* La2AgPb in Fm-3m: optB86b-vdW lowest optical phonon at the zone centre (negative if imaginary) 57.79 cm⁻¹
* Y3PdIn5 in P-62m, uniaxially strained by -0.75% along [1-100]: GGA-PBEsol density of states within about 0.2 eV of the Fermi level 0.307 states/eV per atom, energy relative to the unstrained cell 0.399 meV/atom, uniaxial stress, positive in tension -0.801 GPa
* Zr2TiWSi4 in Pm, +0.75% biaxial strain in the (001) plane: r²SCAN lattice constant a 5.155 Å, lattice constant b 3.768 Å, lattice constant c 6.616 Å, density 6.807 g/cm³, mean distance to the nearest neighbour 2.538 Å, shortest distance from W to its first shell of neighbours 2.591 Å
* Si2CP4 in Aea2: LDA (remark: doubtful: it includes the strain energy of another functional's geometry) formation energy 0.39 eV/atom
* VCrCo6 in P-6m2: GGA-PBEsol (remark: without LO-TO splitting) highest zone-center phonon 322 cm-1
* SrIrPd in Imma, constrained to the SrIrNi lattice: SevenNet-0 (machine-learned potential) bulk modulus 178 GPa
* Ni3Bi in I4/mmm: GGA-PBEsol density of states within about 0.2 eV of the Fermi level 0.872 states/eV per atom, mean Fermi velocity 3.328 10⁵ m/s, shear modulus (Hill average) 39.23 GPa, Young's modulus (Hill average) 108.9 GPa, elastic constant C11 213.6 GPa, elastic constant C12 134.4 GPa
* SrNi2Ga2 in I4/mmm: HSE (remark: doubtful: it relaxed to a cell whose proportions differ from the given one's by over 8%) calculated band gap 0.00 eV
* Co2Pd2Cu3 in Imm2: GGA-PBEsol longest distance from Pd to its first shell of neighbours 2.617 Å
* GaSCl in Amm2, biaxially strained by +1.5% in the (001) plane: LDA (remark: doubtful: it relaxed to a cell whose proportions differ from the given one's by over 8%) volume 23.8 Å³/atom
* VTaS4 in P-1: MACE-MPA-0 (machine-learned potential) shear modulus (Hill average) 43.02 GPa, Young's modulus (Hill average) 103.1 GPa, highest zone-centre vibration of the computed cell 398.6 cm⁻¹, energy relative to the P2/c order 5.047 meV/atom, Poisson's ratio (Hill average) 0.198, longitudinal speed of sound in a polycrystal 4.643 km/s
* In3Al2P3As2 in R3m, biaxially strained by -2.4% in the (0001) plane: TPSS calculated band gap 0.78 eV
* MnFe3Pd3Ni in Pmm2: GGA-PBEsol density of states within about 0.2 eV of the Fermi level 0.696 states/eV per atom, spin polarisation near the Fermi level -54.31 %, largest spin moment on one atom 3.420 μB
* HfZr5C3N3 in Cm, -3.6% equibiaxial strain in (001), other strain components zero: GGA-PBEsol density of states within about 0.4 eV of the Fermi level 0.292 states/eV per atom, energy relative to the unstrained cell 65.84 meV/atom, mean in-plane stress, positive in tension -26.00 GPa
* Sr2LaTaO6 in R-3, constrained to the Ca2LaTaO6 lattice: HSE calculated smallest direct gap 5.708 eV, elastic constant C11 266.3 GPa, elastic constant C12 175.8 GPa, elastic constant C13 111.3 GPa, elastic constant C33 211.6 GPa, elastic constant C44 -8.58 GPa
* indium germanate in Fd-3m: GGA-PBEsol electron effective mass 0.19 m_e